At the LDA level, HfSn4Se7Te3 (space group #156) shows a density of states within about 0.4 eV of the Fermi level of 0.282 states/eV per atom.

At the LDA level, Hf7P3 (space group #186) shows a density of states within about 0.4 eV of the Fermi level of 0.830 states/eV per atom.

According to r2SCAN, Ni6CoSi7 (space group #123) (-1% biaxial strain parallel to (100)) has a density of states within about 0.4 eV of the Fermi level of 0.329 states/eV per atom, an energy relative to the unstrained cell of 0.558 meV/atom and a mean in-plane stress, positive in tension of -0.438 GPa.

At the TM level, Cr3NbHf2N6 (space group #156) shows a density of states within about 0.4 eV of the Fermi level of 0.280 states/eV per atom, a spin polarisation near the Fermi level of -16.33 % and a largest spin moment on one atom of 2.575 μB.

At the WC level, Magnéli phase Ti9O17 (+1% biaxial strain parallel to (010)) shows a density of states within about 0.4 eV of the Fermi level of 0.523 states/eV per atom.

According to HISS, Hf2CoIn (space group #123) (↑↓↑↓ spin stacking of (001) planes) has a density of states within about 0.4 eV of the Fermi level of 0.509 states/eV per atom and a largest spin moment on one atom of 1.711 μB.

At the r2SCAN level, RuO3 (space group #167) shows a density of states within about 0.4 eV of the Fermi level of 0.703 states/eV per atom.

At the WC level, Ag3SbO4 (space group #15) (in the unit cell of Ag3AsO4) shows a density of states within about 0.4 eV of the Fermi level of 0.253 states/eV per atom.

At the PBEsol level, Cu2C3S3 (space group #2) shows a density of states within about 0.4 eV of the Fermi level of 0.221 states/eV per atom.

According to r2SCAN, AuSeO3 (space group #11) has a density of states within about 0.4 eV of the Fermi level of 0.341 states/eV per atom.

At the PBEsol level, Mn4Fe5Si3 (space group Imm2) shows a density of states within about 0.4 eV of the Fermi level of 0.957 states/eV per atom, a spin polarisation near the Fermi level of 23.89 % and a largest spin moment on one atom of 2.206 μB.

At the PBEsol+SOC level, Y2C3 (space group I-43d) shows a density of states within about 0.4 eV of the Fermi level of 0.359 states/eV per atom.

At the r²SCAN+rVV10 level, C12H4Sb2Se2 (space group P-1) shows a density of states within about 0.4 eV of the Fermi level of 0.111 states/eV per atom.

At the rVV10 level, CoIrAl (space group #216) (120° magnetic spiral) shows a density of states within about 0.4 eV of the Fermi level of 1.072 states/eV per atom, a largest spin moment on one atom of 1.708 μB and an energy relative to the parallel start of 125.0 meV per Co atom.

According to r2SCAN, LaMnAl6 (space group #123) (↑↓↑↓ spin stacking of (110) planes) has a density of states within about 0.4 eV of the Fermi level of 0.457 states/eV per atom, a largest spin moment on one atom of 2.873 μB and an energy relative to the ferromagnetic start of 142.0 meV per Mn atom.

At the r2SCAN level, Hf2TaFe4Ge4 (space group #71) shows a density of states within about 0.4 eV of the Fermi level of 0.547 states/eV per atom, a spin polarisation near the Fermi level of -35.18 % and a largest spin moment on one atom of 2.244 μB.